{"formula": "cubic perovskite strontium titanate", "case": "S-on-O substitution", "xc": "r²SCAN with HSE06 band edges", "remark": "a further charge may be stable", "highest stable charge state [e]": 4, "lower limit of the stable charge states [e]": 0.00}
{"formula": "vanadium aluminum carbide (V2AlC)", "sg": "No. 194", "case": "neutral vanadium vacancy, removed V referred to the pure element", "xc": "r²SCAN+rVV10 on rescaled r²SCAN geometries", "remark": "not checked against measurements", "E_form [eV]": 3.9}
{"formula": "single Rh atom on freestanding pristine monolayer GaSe", "case": "where it lands", "xc": "r²SCAN+rVV10", "remark": "this method missed its lab check", "distance from the sheet's mid-plane [angstrom]": 3.00}
{"formula": "the aqueous cleavage of the V-O bond of VO(OH)2-OVO(OH)2 (a cluster model of V2O5) by HF with H3O⁺", "case": "3 further explicit waters, etchant at 1 mol/L, its parts already together, a path on which the metal first binds the new group", "xc": "B3LYP-D4/C-PCM", "remark": "this method missed its lab check; the metal has fewer neighbors than in many solids, so may react far more easily than its film; the metal may hold too few waters; ωB97M-V's barriers on metals are below measured ones; forms with a further bridge, which can be much lower, were left out", "ΔG at 25 °C from the lower to the upper of the two points defining the ωB97M-V barrier [kJ mol⁻¹]": 38.9}
{"formula": "silicon (Si)", "case": "diffusion of the In_Si-V_Si complex, path: the lowest for long-range travel, charge 0", "xc": "DFT (PBEsol)", "migration energy [eV]": 1.99}
{"formula": "breakdown of Al(CH3)2Cl2 already adsorbed on Al-terminated θ-CuAl2(001) into co-products Al(CH3)Cl2* and CH3*", "xc": "harmonic transition-state theory on RPBE//rev-vdW-DF2", "200 °C forward rate constant, log10(k/s⁻¹)": 5.2, "300 °C forward rate constant, log10(k/s⁻¹)": 6.4, "400 °C forward rate constant, log10(k/s⁻¹)": 7.2, "log10 of the reverse rate constant in s⁻¹ at 300 °C, per site at unit coverages": 2.8}
{"formula": "bare Ru(0001)", "case": "surface Ru atom (bonded to 9 Ru, and to 2 C and Mg of the adsorbate; 0.1 Å above the adsorbate-free surface's top heavy atom; one of 2 alike) beside intact adsorbed MgCp2, coverage 0.99 per nm²", "xc": "RPBE ΔSCF on r²SCAN+rVV10 geometries", "remark": "its lab check passed, but had no case like this; partly dissociated, with a bond stretched by over 18%", "ruthenium 3d5/2 electron binding energy below the Fermi level after calibration against a single experimental peak [eV]": 279.78, "XPS chemical shift of Ru 3d5/2 from the substrate component [eV]": -0.22}
{"formula": "α-cristobalite SiO2(101) with 4.9 single silanols per nm²", "case": "surface O atom (bonded to Si, and to Hf of the adsorbate; 0.3 Å below the adsorbate-free surface's top heavy atom) beside the adsorbed product of the step O-HfCl3* + H2O → O-HfCl2(OH)* + HCl (earlier: HfCl4 binds at O-H and loses Cl as HCl), coverage 0.61 per nm²", "xc": "PBEsol ΔSCF on r²SCAN+rVV10 geometries", "remark": "its lab check passed, but had no case like this; the product may have lower forms", "O 1s XPS binding energy referred to the vacuum level of the surface before adsorption and calibrated to a single measured peak [eV]": 537.45, "XPS chemical shift of O 1s from the substrate component [eV]": -0.50}
{"formula": "bare tungsten(110)", "case": "reaction Si2Cl6 → Si2Cl3* + Cl* + Cl* + Cl* (in which further bonds part too), 1.13 nm² cell, gas at 10 Pa", "xc": "transition-state theory on rev-vdW-DF2//r²SCAN+rVV10", "remark": "this method missed its lab check on sticking probabilities; a lower, reacted state exists; other bonds change too", "log10 kr (reverse reaction, kr in s⁻¹) at 250 °C": -34.6}
{"formula": "baddeleyite-type hafnium oxide", "case": "N–Si complex (N_i–Si_Hf), charge -1, at a 4-fold site of O, C1 symmetry, local vibrational mode: the 4th highest of 4, shared by the defect's Si and N", "xc": "DFT (r2SCAN)", "remark": "its lab check passed, but had no case like this; may lie within the host's longitudinal optical band", "harmonic vibrational wavenumber [cm⁻¹]": 846, "harmonic vibrational frequency with silicon-30 substituted for the defect's silicon-28 atom [cm⁻¹]": 840, "localised-mode wavenumber in the harmonic approximation for ¹⁵N rather than ¹⁴N on the defect's N site [cm⁻¹]": 834}
{"formula": "palladium monosilicide (PdSi)", "sg": "No. 62", "case": "randomly distributed Si vacancies, 6.2 per 100 lattice sites, or 12% of the Si sites", "xc": "DFT (PBEsol)", "remark": "a cell changed shape, which a film might not allow", "atomic RMSD from ideal lattice sites [angstrom]": 0.10, "largest principal strain against the perfect crystal at equal volume (in any cell, uncertain by up to 2 points) [%]": 5.5}
{"formula": "Si2H6* + F* -> SiH3SiH2* + HF* step on the Ru/Si-terminated CsCl-type RuSi(110) slab", "xc": "RPBE//rev-vdW-DF2", "remark": "not checked against measurements; an adsorbate has partly split; a bond is so stretched that an adsorbate may be little more than its pieces", "reaction energy E_rxn, non-interacting separate adsorbates [eV]": 0.81}
{"formula": "bare Cu(111)", "case": "ordered monolayer of the thiol C11H25NS (R-SH → RS* + ½ H2, R = 11-aminoundecyl), 4.55 molecules per nm², 1 per cell", "xc": "r²SCAN+rVV10 on rev-vdW-DF2 geometries", "remark": "this kind of calculation missed its lab check; without the metal adatoms that real thiolates bind; such changes were mostly too negative", "coating-induced work function change [eV]": -1.51}
{"formula": "Ir(111) with adsorbed CF3COOH and no other surface species or termination layer", "case": "coverage 0.98 per nm², intact", "xc": "vdW-DF2", "remark": "the same calculation in r2SCAN+rVV10 missed its lab check", "Ead (negative values indicate attraction to the surface) [eV]": -0.07}
{"formula": "the reaction MoOCl4* + H* → MoOCl3* + HCl* on Mo(321)", "xc": "r²SCAN+rVV10//rev-vdW-DF2", "remark": "this method puts whole depositions too far uphill", "reaction energy E_rxn, non-interacting separate adsorbates [eV]": 1.22}
{"formula": "free-standing monolayer h-BN", "xc": "dielectric-dependent range-separated hybrid r²SCAN", "remark": "the conduction band edge is a weakly bound state", "theoretical bandgap energy (Eg) [eV]": 7.72}